Simulation summary

compound	case	theory	remark	¹⁷O quadrupole coupling C_Q (eQV_zz/h) [MHz]	EFG asymmetry parameter η
amorphous InGaZnO4 cooled from the melt at 3 K/ps	O atom (neighbours Ga at 1.77 Å (which has 4 O), Zn at 1.94 Å (4 O), In at 2.15 Å (5 O); 1.8 Å from the defect) at an O vacancy (charge +2; the missing O was bonded to 1 In, 1 Ga and 1 Zn; nearest metals Ga at 2.2 Å, In at 2.3 Å, Zn at 2.3 Å, Zn at 2.7 Å and Zn at 3.2 Å)	LAK on r2SCAN geometries	such values missed their lab check; a learned potential made the glass	3.90	0.70